Task: estimate the DFT-LDA result for a (11-20)-oriented hexagonal MoN2Zr surface (P-6m2) (d_slab = 5.9 Å).
Answer: workfunction 3.52 eV